Computed values

## initially bare anatase TiO2(101), after replacing 7.8 O per nm² by S, 1.16 nm² slab cell
r2SCAN+rVV10 results
mean Bader charge per added sulfur atom bonded to 2 Ti: -0.80 e
r(S-Ti), average bond length for added S atoms bonded to 2 Ti: 2.309 angstrom

## initially bare amorphous HfO2, after adsorbing 5.0 HCl per nm², 1.20 nm² cell
r2SCAN+rVV10 results
remark: a rebuilt layer, which a real surface needn't reach; one patch of a glass that a learned potential made
mean Bader charge per added hydrogen atom bonded to 1 O: 0.62 e
r(H-O), average bond length for added H atoms bonded to 1 O: 0.975 angstrom